Q: What does r2SCAN+rVV10 give for the Mo(110)/wz-Zn₀.₆₇Mg₀.₃₃O(0001)/Mo(110) heterostructure under short-circuit conditions (8 cation planes thick, ordered alloy with zigzag chains of the rarer cation, bcc Mo strained to fit the film, single domain, at the interface that the polarization points toward) (remark: not checked against measurements; the electrode is strained by up to 5.3%; an interface reacted; the film reconstructed here)?
A: The area-normalised count of contacts from film oxygen to electrode molybdenum is 3.7 per nm², the shortest contact distance between film O and electrode Mo atoms is 2.03 Å, the mean separation of film O and electrode Mo atoms in contact across the interface is 2.07 Å, the area-normalised count of contacts from film zinc to electrode molybdenum is 22.0 per nm², the shortest contact distance between film Zn and electrode Mo atoms is 2.65 Å and the mean separation of film Zn and electrode Mo atoms in contact across the interface is 2.95 Å.